Relaxed structures from a DFT study of Nb at the coincidence interface of Ir(111) with Ti-terminated TiN(111)

They can include metastable forms and reference structures, such as a clean host or a free molecule. Learned potentials proposed many of the starting structures, and made any amorphous part.

A periodic cell (Ir95N39NbTi52), relaxed in r2SCAN with the first 42 atoms held:
187
Lattice="10.8748 0 0 -5.4374 9.4178 0 5.4374 -3.1393 22.7769" pbc="T T T"
N 8.325 -2.415 18.509
N 11.258 -1.698 18.538
N 14.237 -1.001 18.509
N 6.295 -0.256 18.518
N 9.211 0.513 18.538
N 12.149 1.181 18.538
N 10.056 3.412 18.509
N 2.066 4.091 18.518
N 7.945 5.579 18.518
N -0.002 6.277 18.484
N 4.222 1.892 18.575
N 7.121 2.71 18.575
N 4.963 4.812 18.575
Ti 12.946 -2.128 19.702
Ti 5.066 -1.48 19.694
Ti 7.995 -0.733 19.702
Ti 10.873 -0.001 19.678
Ti 2.955 0.66 19.691
Ti 5.984 1.402 19.691
Ti 8.822 2.229 19.691
Ti 11.678 2.857 19.702
Ti 3.658 3.531 19.691
Ti 6.664 4.481 19.691
Ti 9.62 5.127 19.694
Ti 1.621 5.767 19.694
Ti 4.53 6.526 19.691
Ir 9.544 -0.803 21.832
Ir 12.232 -0.751 21.832
Ir 10.843 1.551 21.832
Ir -0.002 6.277 21.841
Ir 4.015 -0.765 21.875
Ir 6.721 -0.771 21.879
Ir 8.104 1.493 21.891
Ir 2.676 1.65 21.891
Ir 9.526 3.86 21.875
Ir 1.407 3.979 21.879
Ir 8.178 6.206 21.879
Ir 2.766 6.319 21.875
Ir 5.526 6.272 21.891
Ir 5.365 1.597 22.014
Ir 6.806 3.848 22.014
Ir 4.136 3.97 22.014
Ir -0.019 1.56 1.377
Ir 2.706 1.573 1.363
Ir 5.461 1.574 1.362
Ir 8.163 1.557 1.363
Ir -1.402 3.928 1.403
Ir 1.323 3.901 1.399
Ir 4.068 3.905 1.367
Ir 6.782 3.947 1.365
Ir 2.742 6.243 1.406
Ir -2.723 6.327 1.398
Ir 0.003 6.281 1.439
Ir 5.446 6.294 1.368
Ir 1.401 8.613 1.397
Ir 4.099 8.62 1.379
Ir -4.076 8.66 1.375
Ir -1.337 8.672 1.407
Ir 1.347 0.805 3.565
Ir 4.087 0.802 3.597
Ir 6.818 0.796 3.565
Ir 9.515 0.781 3.592
Ir -0.017 3.136 3.6
Ir 2.72 3.139 3.596
Ir 5.441 3.14 3.595
Ir 8.143 3.139 3.6
Ir -1.369 5.486 3.586
Ir 1.364 5.487 3.61
Ir 4.094 5.486 3.596
Ir 6.8 5.502 3.596
Ir 2.737 7.843 3.6
Ir -2.713 7.875 3.597
Ir 0.01 7.865 3.608
Ir 5.45 7.853 3.592
Ir 2.731 0.005 5.818
Ir 5.447 0.005 5.83
Ir 8.169 0.014 5.807
Ir 10.884 0.008 5.81
Ir 1.36 2.339 5.805
Ir 4.086 2.348 5.822
Ir 6.804 2.362 5.816
Ir 9.516 2.361 5.819
Ir -0.01 4.71 5.798
Ir 2.719 4.691 5.814
Ir 5.437 4.714 5.823
Ir 8.148 4.73 5.807
Ir -1.359 7.086 5.802
Ir 1.374 7.066 5.799
Ir 4.085 7.071 5.818
Ir 6.793 7.082 5.813
Ir 6.857 -0.776 7.996
Ir 9.536 -0.796 8.045
Ir 12.243 -0.759 8.038
Ir 2.74 1.58 8.041
Ir 5.467 1.591 8.025
Ir 8.152 1.589 8.043
Ir 10.864 1.573 8.043
Ir 1.344 3.897 8.003
Ir 4.085 3.902 8.03
Ir 6.786 3.947 8.034
Ir 9.482 3.958 8.009
Ir 2.728 6.242 8.003
Ir 0.011 6.287 7.966
Ir 5.441 6.276 8.042
Ir 8.137 6.319 8.003
Nb 4.121 -0.757 8.06
Ir 1.317 5.46 10.171
Ir -1.358 5.59 10.175
Ir 0.104 7.827 10.205
Ir 4.148 0.809 10.332
Ir 6.86 0.775 10.315
Ir 9.524 0.76 10.343
Ir 2.676 3.119 10.313
Ir -0.074 3.159 10.284
Ir 8.142 3.225 10.3
Ir 4.042 5.453 10.294
Ir 6.793 5.57 10.323
Ir 2.775 7.775 10.287
Ir -2.66 7.936 10.32
Ir 1.349 0.809 10.358
Ir 5.45 3.154 10.354
Ir 5.478 7.876 10.359
Ti 4.866 -1.405 12.507
Ti 7.91 -0.671 12.495
Ti 10.869 -0.011 12.509
Ti 2.87 0.716 12.507
Ti 5.811 1.473 12.501
Ti 8.796 2.12 12.482
Ti 0.902 2.877 12.497
Ti 3.817 3.642 12.494
Ti 6.691 4.282 12.498
Ti 9.639 4.928 12.494
Ti 1.771 5.868 12.5
Ti 4.627 6.548 12.488
Ti 7.477 7.175 12.507
N 9.591 -1.189 13.647
N 10.483 1.69 13.647
N 0.468 4.595 13.61
N -1.694 6.695 13.618
N 1.206 7.514 13.608
N 12.526 -0.521 13.655
N 4.574 0.251 13.676
N 7.506 0.991 13.679
N 2.545 2.409 13.679
N 5.436 3.134 13.707
N 8.362 3.829 13.67
N 3.365 5.319 13.67
N 6.252 5.999 13.683
Ti 6.259 -0.24 14.845
Ti 2.101 4.104 14.846
Ti -0.005 6.272 14.81
Ti 11.271 -1.7 14.871
Ti 3.326 -0.985 14.861
Ti 9.198 0.496 14.867
Ti 12.136 1.194 14.874
Ti 4.185 1.921 14.867
Ti 7.111 2.66 14.863
Ti 10.051 3.369 14.853
Ti 5.008 4.824 14.863
Ti 7.939 5.532 14.852
Ti 2.923 7.016 14.857
N 12.953 -2.19 16.091
N 5.012 -1.458 16.077
N 7.937 -0.715 16.087
N 10.87 -0.004 16.095
N 2.93 0.707 16.102
N 5.856 1.449 16.114
N 8.789 2.181 16.1
N 11.723 2.894 16.088
N 3.763 3.614 16.114
N 6.684 4.342 16.115
N 9.622 5.066 16.076
N 1.667 5.796 16.075
N 4.582 6.517 16.101
Ti 6.683 -1.929 17.326
Ti 9.603 -1.202 17.317
Ti 12.545 -0.502 17.319
Ti 4.608 0.229 17.343
Ti 7.541 0.974 17.331
Ti 10.467 1.694 17.316
Ti 2.508 2.394 17.334
Ti 8.366 3.874 17.343
Ti 0.425 4.586 17.325
Ti 3.332 5.305 17.342
Ti 6.255 6.041 17.332
Ti 9.197 6.749 17.329
Ti 5.436 3.137 17.379

A periodic cell (Ir95N39NbTi52), relaxed in r2SCAN with the first 42 atoms held:
187
Lattice="10.8748 0 0 -5.4374 9.4178 0 5.4374 -3.1393 22.7769" pbc="T T T"
N 8.325 -2.415 18.509
N 11.258 -1.698 18.538
N 14.237 -1.001 18.509
N 6.295 -0.256 18.518
N 9.211 0.513 18.538
N 12.149 1.181 18.538
N 10.056 3.412 18.509
N 2.066 4.091 18.518
N 7.945 5.579 18.518
N -0.002 6.277 18.484
N 4.222 1.892 18.575
N 7.121 2.71 18.575
N 4.963 4.812 18.575
Ti 12.946 -2.128 19.702
Ti 5.066 -1.48 19.694
Ti 7.995 -0.733 19.702
Ti 10.873 -0.001 19.678
Ti 2.955 0.66 19.691
Ti 5.984 1.402 19.691
Ti 8.822 2.229 19.691
Ti 11.678 2.857 19.702
Ti 3.658 3.531 19.691
Ti 6.664 4.481 19.691
Ti 9.62 5.127 19.694
Ti 1.621 5.767 19.694
Ti 4.53 6.526 19.691
Ir 9.544 -0.803 21.832
Ir 12.232 -0.751 21.832
Ir 10.843 1.551 21.832
Ir -0.002 6.277 21.841
Ir 4.015 -0.765 21.875
Ir 6.721 -0.771 21.879
Ir 8.104 1.493 21.891
Ir 2.676 1.65 21.891
Ir 9.526 3.86 21.875
Ir 1.407 3.979 21.879
Ir 8.178 6.206 21.879
Ir 2.766 6.319 21.875
Ir 5.526 6.272 21.891
Ir 5.365 1.597 22.014
Ir 6.806 3.848 22.014
Ir 4.136 3.97 22.014
Ir -0.032 1.557 1.376
Ir 2.697 1.568 1.364
Ir 5.453 1.569 1.367
Ir 8.154 1.555 1.366
Ir -1.412 3.921 1.402
Ir 1.312 3.896 1.402
Ir 4.058 3.898 1.363
Ir 6.775 3.941 1.365
Ir 2.732 6.239 1.402
Ir -2.729 6.321 1.398
Ir -0.007 6.278 1.439
Ir 5.434 6.289 1.366
Ir 1.392 8.612 1.4
Ir 4.088 8.619 1.379
Ir -4.088 8.658 1.376
Ir -1.346 8.669 1.405
Ir 1.342 0.779 3.565
Ir 4.067 0.801 3.598
Ir 6.789 0.782 3.595
Ir 9.501 0.777 3.592
Ir -0.03 3.131 3.599
Ir 2.701 3.136 3.595
Ir 5.423 3.139 3.595
Ir 8.13 3.134 3.6
Ir -1.398 5.504 3.583
Ir 1.351 5.478 3.609
Ir 4.092 5.486 3.57
Ir 6.783 5.495 3.594
Ir 2.723 7.831 3.6
Ir 5.431 7.846 3.592
Ir -2.731 7.868 3.6
Ir -0.004 7.853 3.61
Ir 2.698 0.005 5.806
Ir 5.436 0.004 5.811
Ir 8.159 0.001 5.815
Ir 10.862 0.003 5.812
Ir 4.063 2.348 5.82
Ir 1.339 2.35 5.826
Ir 6.785 2.364 5.823
Ir 9.496 2.355 5.816
Ir -0.017 4.693 5.809
Ir 2.696 4.687 5.815
Ir 5.408 4.71 5.814
Ir 8.127 4.721 5.808
Ir -1.382 7.066 5.796
Ir 1.352 7.056 5.801
Ir 4.061 7.053 5.812
Ir 6.766 7.073 5.815
Ir 4.093 -0.761 8.005
Ir 6.819 -0.792 8.001
Ir 9.506 -0.811 8.047
Ir 12.223 -0.76 8.041
Ir 2.722 1.561 8.033
Ir 5.434 1.583 8.028
Ir 8.129 1.581 8.042
Ir 10.826 1.565 8.039
Ir 4.056 3.897 8.032
Ir 6.752 3.936 8.034
Ir 9.45 3.942 8.011
Ir 2.696 6.236 8.007
Ir -0.031 6.282 7.964
Ir 5.401 6.261 8.04
Ir 8.114 6.311 8.003
Nb 1.32 3.885 8.06
Ir 1.244 5.452 10.22
Ir -1.401 5.56 10.175
Ir 0.036 7.831 10.163
Ir 4.127 0.767 10.304
Ir 6.828 0.756 10.299
Ir -0.144 3.121 10.321
Ir 2.658 3.084 10.327
Ir 8.098 3.2 10.314
Ir 3.982 5.432 10.313
Ir 6.748 5.549 10.303
Ir 2.724 7.768 10.293
Ir -2.692 7.923 10.285
Ir 5.438 7.867 10.341
Ir 9.483 0.742 10.356
Ir 1.305 0.805 10.36
Ir 5.41 3.139 10.355
Ti 4.904 -1.416 12.498
Ti 7.927 -0.666 12.499
Ti 10.877 0 12.507
Ti 2.881 0.721 12.488
Ti 5.809 1.475 12.492
Ti 8.803 2.126 12.493
Ti 0.919 2.897 12.502
Ti 3.824 3.65 12.509
Ti 6.697 4.284 12.497
Ti 9.662 4.936 12.5
Ti 1.801 5.868 12.515
Ti 4.644 6.551 12.481
Ti 7.496 7.178 12.492
N 9.604 -1.189 13.647
N 12.538 -0.522 13.646
N 10.493 1.694 13.649
N 0.481 4.6 13.627
N -1.679 6.703 13.612
N 1.223 7.517 13.612
N 4.583 0.248 13.665
N 7.514 0.996 13.677
N 2.554 2.407 13.679
N 5.443 3.136 13.706
N 8.373 3.837 13.67
N 3.381 5.32 13.681
N 6.263 6.001 13.679
Ti 6.267 -0.234 14.844
Ti 7.951 5.537 14.844
Ti 0.006 6.275 14.814
Ti 11.283 -1.7 14.868
Ti 3.335 -0.983 14.854
Ti 9.207 0.496 14.872
Ti 12.146 1.194 14.87
Ti 4.192 1.921 14.864
Ti 7.116 2.663 14.863
Ti 10.06 3.37 14.858
Ti 2.108 4.102 14.855
Ti 5.018 4.827 14.866
Ti 2.933 7.018 14.858
N 12.96 -2.188 16.087
N 5.018 -1.455 16.075
N 7.942 -0.714 16.088
N 10.877 -0.003 16.094
N 2.936 0.707 16.1
N 5.861 1.45 16.113
N 8.794 2.183 16.1
N 11.729 2.893 16.09
N 3.77 3.614 16.116
N 6.691 4.345 16.114
N 9.627 5.068 16.076
N 1.674 5.798 16.078
N 4.59 6.519 16.102
Ti 6.686 -1.927 17.326
Ti 9.607 -1.2 17.316
Ti 12.546 -0.502 17.317
Ti 4.611 0.229 17.341
Ti 7.543 0.976 17.332
Ti 10.472 1.694 17.318
Ti 2.511 2.393 17.334
Ti 8.367 3.875 17.343
Ti 0.426 4.588 17.327
Ti 3.334 5.305 17.343
Ti 6.259 6.042 17.332
Ti 9.198 6.75 17.327
Ti 5.437 3.137 17.379

A periodic cell (Ir95N39NbTi52), relaxed in r2SCAN with the first 42 atoms held:
187
Lattice="10.8748 0 0 -5.4374 9.4178 0 5.4374 -3.1393 22.7769" pbc="T T T"
N 8.325 -2.415 18.509
N 11.258 -1.698 18.538
N 14.237 -1.001 18.509
N 6.295 -0.256 18.518
N 9.211 0.513 18.538
N 12.149 1.181 18.538
N 10.056 3.412 18.509
N 2.066 4.091 18.518
N 7.945 5.579 18.518
N -0.002 6.277 18.484
N 4.222 1.892 18.575
N 7.121 2.71 18.575
N 4.963 4.812 18.575
Ti 12.946 -2.128 19.702
Ti 5.066 -1.48 19.694
Ti 7.995 -0.733 19.702
Ti 10.873 -0.001 19.678
Ti 2.955 0.66 19.691
Ti 5.984 1.402 19.691
Ti 8.822 2.229 19.691
Ti 11.678 2.857 19.702
Ti 3.658 3.531 19.691
Ti 6.664 4.481 19.691
Ti 9.62 5.127 19.694
Ti 1.621 5.767 19.694
Ti 4.53 6.526 19.691
Ir 9.544 -0.803 21.832
Ir 12.232 -0.751 21.832
Ir 10.843 1.551 21.832
Ir -0.002 6.277 21.841
Ir 4.015 -0.765 21.875
Ir 6.721 -0.771 21.879
Ir 8.104 1.493 21.891
Ir 2.676 1.65 21.891
Ir 9.526 3.86 21.875
Ir 1.407 3.979 21.879
Ir 8.178 6.206 21.879
Ir 2.766 6.319 21.875
Ir 5.526 6.272 21.891
Ir 5.365 1.597 22.014
Ir 6.806 3.848 22.014
Ir 4.136 3.97 22.014
Ir -0.026 1.561 1.377
Ir 2.701 1.571 1.367
Ir 5.458 1.572 1.366
Ir 8.158 1.559 1.367
Ir -1.409 3.926 1.403
Ir 1.318 3.899 1.395
Ir 4.064 3.902 1.367
Ir 6.778 3.945 1.366
Ir 2.737 6.24 1.403
Ir -2.727 6.325 1.397
Ir -0.004 6.28 1.443
Ir 5.441 6.291 1.368
Ir 1.395 8.615 1.396
Ir 4.093 8.621 1.377
Ir -4.08 8.658 1.378
Ir -1.341 8.673 1.401
Ir 1.35 0.797 3.592
Ir 4.076 0.801 3.599
Ir 6.796 0.783 3.596
Ir 9.504 0.78 3.594
Ir -0.026 3.12 3.574
Ir 2.708 3.141 3.596
Ir 5.433 3.142 3.592
Ir 8.137 3.139 3.6
Ir -1.375 5.501 3.608
Ir 1.355 5.485 3.607
Ir 4.083 5.486 3.6
Ir 6.793 5.5 3.596
Ir 2.744 7.844 3.572
Ir 5.441 7.85 3.594
Ir -2.734 7.881 3.574
Ir 0.004 7.858 3.606
Ir 2.715 0 5.81
Ir 5.45 0.01 5.809
Ir 8.165 0.003 5.807
Ir 10.868 0.005 5.822
Ir 1.344 2.346 5.809
Ir 4.072 2.348 5.823
Ir 6.799 2.365 5.822
Ir 9.511 2.365 5.81
Ir -0.015 4.713 5.808
Ir 2.709 4.694 5.81
Ir 5.423 4.717 5.822
Ir 8.135 4.727 5.811
Ir -1.362 7.075 5.808
Ir 1.356 7.06 5.806
Ir 4.066 7.067 5.81
Ir 6.783 7.082 5.808
Ir 6.836 -0.773 7.997
Ir 9.518 -0.803 8.043
Ir 12.243 -0.76 8.044
Ir 4.107 -0.746 8.01
Ir 2.727 1.574 8.044
Ir 5.455 1.583 8.026
Ir 8.144 1.59 8.043
Ir 10.842 1.58 8.043
Ir 1.333 3.888 8
Ir 4.065 3.906 8.026
Ir 6.772 3.946 8.027
Ir 9.463 3.948 8.011
Ir 2.717 6.235 8.008
Nb -0.011 6.286 8.019
Ir 5.418 6.272 8.043
Ir 8.119 6.322 7.999
Ir 1.298 5.443 10.204
Ir -1.402 5.573 10.209
Ir 0.064 7.849 10.202
Ir 1.324 0.811 10.348
Ir 4.138 0.788 10.304
Ir 6.85 0.775 10.307
Ir 9.505 0.759 10.343
Ir 2.666 3.105 10.31
Ir 5.431 3.147 10.341
Ir -0.097 3.162 10.296
Ir 8.118 3.209 10.304
Ir 4.025 5.445 10.302
Ir 6.767 5.56 10.31
Ir 2.736 7.77 10.29
Ir -2.668 7.927 10.297
Ir 5.458 7.871 10.345
Ti 4.884 -1.432 12.518
Ti 7.917 -0.664 12.494
Ti 10.874 -0.008 12.506
Ti 2.879 0.721 12.486
Ti 5.803 1.471 12.491
Ti 8.802 2.126 12.485
Ti 0.905 2.882 12.495
Ti 3.813 3.643 12.492
Ti 6.693 4.283 12.493
Ti 9.667 4.932 12.516
Ti 1.769 5.888 12.516
Ti 4.632 6.55 12.486
Ti 7.489 7.177 12.493
N 9.596 -1.187 13.646
N 12.534 -0.522 13.647
N 10.488 1.69 13.647
N 0.477 4.593 13.626
N -1.692 6.699 13.627
N 1.217 7.521 13.622
N 4.576 0.245 13.668
N 7.508 0.996 13.676
N 2.547 2.407 13.676
N 5.437 3.134 13.701
N 8.368 3.833 13.67
N 3.369 5.321 13.671
N 6.254 5.998 13.678
Ti 6.262 -0.237 14.845
Ti 2.104 4.104 14.848
Ti 7.944 5.535 14.847
Ti 0 6.273 14.822
Ti 11.276 -1.701 14.869
Ti 3.326 -0.982 14.862
Ti 9.202 0.496 14.867
Ti 12.141 1.193 14.868
Ti 4.188 1.921 14.862
Ti 7.111 2.661 14.86
Ti 10.054 3.366 14.862
Ti 5.011 4.823 14.861
Ti 2.927 7.019 14.86
N 12.954 -2.19 16.09
N 5.014 -1.456 16.078
N 7.939 -0.713 16.089
N 10.873 -0.004 16.093
N 2.933 0.708 16.1
N 5.857 1.45 16.113
N 8.79 2.181 16.1
N 11.727 2.892 16.089
N 3.767 3.613 16.113
N 6.685 4.343 16.113
N 9.624 5.065 16.079
N 1.671 5.797 16.079
N 4.585 6.517 16.1
Ti 6.685 -1.928 17.328
Ti 9.606 -1.2 17.317
Ti 12.544 -0.502 17.318
Ti 4.61 0.23 17.342
Ti 7.542 0.976 17.331
Ti 10.47 1.693 17.316
Ti 2.509 2.392 17.331
Ti 8.365 3.874 17.343
Ti 0.425 4.587 17.328
Ti 3.333 5.305 17.342
Ti 6.255 6.041 17.331
Ti 9.197 6.749 17.329
Ti 5.436 3.137 17.379

A periodic cell (Ir95N39NbTi52), relaxed in r2SCAN with the first 42 atoms held:
187
Lattice="10.8748 0 0 -5.4374 9.4178 0 5.4374 -3.1393 22.7769" pbc="T T T"
N 8.325 -2.415 18.509
N 11.258 -1.698 18.538
N 14.237 -1.001 18.509
N 6.295 -0.256 18.518
N 9.211 0.513 18.538
N 12.149 1.181 18.538
N 10.056 3.412 18.509
N 2.066 4.091 18.518
N 7.945 5.579 18.518
N -0.002 6.277 18.484
N 4.222 1.892 18.575
N 7.121 2.71 18.575
N 4.963 4.812 18.575
Ti 12.946 -2.128 19.702
Ti 5.066 -1.48 19.694
Ti 7.995 -0.733 19.702
Ti 10.873 -0.001 19.678
Ti 2.955 0.66 19.691
Ti 5.984 1.402 19.691
Ti 8.822 2.229 19.691
Ti 11.678 2.857 19.702
Ti 3.658 3.531 19.691
Ti 6.664 4.481 19.691
Ti 9.62 5.127 19.694
Ti 1.621 5.767 19.694
Ti 4.53 6.526 19.691
Ir 9.544 -0.803 21.832
Ir 12.232 -0.751 21.832
Ir 10.843 1.551 21.832
Ir -0.002 6.277 21.841
Ir 4.015 -0.765 21.875
Ir 6.721 -0.771 21.879
Ir 8.104 1.493 21.891
Ir 2.676 1.65 21.891
Ir 9.526 3.86 21.875
Ir 1.407 3.979 21.879
Ir 8.178 6.206 21.879
Ir 2.766 6.319 21.875
Ir 5.526 6.272 21.891
Ir 5.365 1.597 22.014
Ir 6.806 3.848 22.014
Ir 4.136 3.97 22.014
Ir -0.028 1.566 1.375
Ir 2.698 1.577 1.363
Ir 5.457 1.577 1.362
Ir 8.158 1.564 1.363
Ir -1.409 3.929 1.4
Ir 1.316 3.904 1.397
Ir 4.062 3.908 1.365
Ir 6.777 3.951 1.361
Ir 2.736 6.249 1.401
Ir -2.728 6.331 1.405
Ir -0.003 6.285 1.438
Ir 5.439 6.298 1.364
Ir 1.395 8.62 1.396
Ir 4.092 8.627 1.377
Ir -4.084 8.666 1.375
Ir -1.344 8.678 1.399
Ir 1.345 0.808 3.581
Ir 4.075 0.816 3.589
Ir 6.794 0.797 3.592
Ir 9.504 0.79 3.588
Ir -0.028 3.144 3.594
Ir 2.708 3.15 3.595
Ir 8.133 3.145 3.594
Ir 5.43 3.151 3.586
Ir -1.381 5.511 3.598
Ir 1.358 5.495 3.602
Ir 4.081 5.496 3.592
Ir 6.789 5.51 3.585
Ir 2.728 7.849 3.595
Ir -2.726 7.883 3.589
Ir 0.003 7.872 3.603
Ir 5.435 7.863 3.585
Ir 2.708 0.005 5.776
Ir 5.443 0.028 5.806
Ir 8.164 0.023 5.807
Ir 10.868 0.021 5.817
Ir 1.348 2.361 5.808
Ir 4.073 2.368 5.815
Ir 6.79 2.381 5.815
Ir 9.506 2.374 5.814
Ir -0.033 4.73 5.769
Ir 2.71 4.705 5.805
Ir 5.437 4.735 5.785
Ir 8.13 4.739 5.805
Ir -1.38 7.094 5.786
Ir 1.36 7.076 5.796
Ir 4.07 7.075 5.813
Ir 6.775 7.09 5.802
Ir -0.028 6.305 7.949
Ir 6.827 -0.76 8
Ir 9.521 -0.786 8.045
Ir 4.097 -0.733 7.998
Ir 12.234 -0.743 8.033
Ir 2.722 1.58 8.025
Ir 5.452 1.598 8.025
Ir 8.141 1.607 8.043
Ir 10.837 1.591 8.043
Ir 1.319 3.911 8.015
Ir 4.075 3.918 8.041
Ir 6.764 3.958 8.026
Ir 9.466 3.968 8.007
Ir 2.705 6.259 8
Ir 5.415 6.28 8.033
Ir 8.116 6.335 8.003
Ir 1.262 5.512 10.149
Nb 2.649 3.157 10.162
Ir -1.386 5.598 10.172
Ir 0.041 7.866 10.165
Ir 4.133 0.814 10.3
Ir 6.843 0.796 10.307
Ir 9.509 0.778 10.348
Ir -0.106 3.179 10.321
Ir 8.12 3.24 10.31
Ir 3.999 5.465 10.309
Ir 6.755 5.578 10.311
Ir 2.739 7.798 10.278
Ir -2.684 7.963 10.296
Ir 1.323 0.838 10.36
Ir 5.441 3.164 10.357
Ir 5.455 7.896 10.363
Ti 4.908 -1.437 12.502
Ti 7.917 -0.677 12.494
Ti 10.868 -0.02 12.518
Ti 2.873 0.71 12.488
Ti 5.807 1.468 12.498
Ti 8.791 2.116 12.481
Ti 0.881 2.858 12.542
Ti 6.698 4.283 12.501
Ti 9.652 4.92 12.493
Ti 1.801 5.824 12.486
Ti 4.647 6.543 12.494
Ti 7.499 7.173 12.489
Ti 3.832 3.639 12.584
N 0.475 4.586 13.624
N -1.681 6.691 13.614
N 1.226 7.495 13.604
N 9.595 -1.197 13.652
N 12.535 -0.534 13.653
N 4.58 0.231 13.665
N 7.508 0.986 13.68
N 10.479 1.68 13.662
N 2.553 2.398 13.695
N 5.447 3.126 13.718
N 8.369 3.826 13.672
N 3.385 5.317 13.692
N 6.264 5.997 13.684
Ti 6.268 -0.246 14.845
Ti 7.95 5.533 14.846
Ti 0.006 6.263 14.809
Ti 2.929 7.004 14.85
Ti 11.28 -1.71 14.874
Ti 3.334 -0.994 14.857
Ti 9.199 0.49 14.871
Ti 12.152 1.189 14.87
Ti 4.19 1.903 14.876
Ti 7.111 2.657 14.865
Ti 10.046 3.363 14.865
Ti 2.104 4.093 14.867
Ti 5.022 4.82 14.881
N 12.959 -2.193 16.09
N 5.017 -1.463 16.074
N 7.94 -0.721 16.088
N 10.874 -0.007 16.095
N 2.934 0.7 16.104
N 5.86 1.442 16.115
N 8.79 2.176 16.104
N 11.725 2.887 16.096
N 3.769 3.608 16.121
N 6.692 4.34 16.119
N 9.626 5.064 16.078
N 1.671 5.792 16.079
N 4.587 6.516 16.105
Ti 6.685 -1.931 17.325
Ti 9.604 -1.203 17.321
Ti 12.546 -0.505 17.319
Ti 4.612 0.225 17.344
Ti 7.542 0.973 17.332
Ti 10.472 1.691 17.319
Ti 2.509 2.391 17.337
Ti 8.366 3.873 17.343
Ti 0.425 4.585 17.329
Ti 3.333 5.305 17.345
Ti 6.259 6.041 17.334
Ti 9.2 6.746 17.328
Ti 5.436 3.134 17.383
